Calculated properties

| compound | symmetry | system | method | computed bandgap [eV] |
|---|---|---|---|---|
| V₃Cu (010) | Cmmm, #65 | d_slab = 9.7 Å | DFT (r2SCAN) | 0.00 |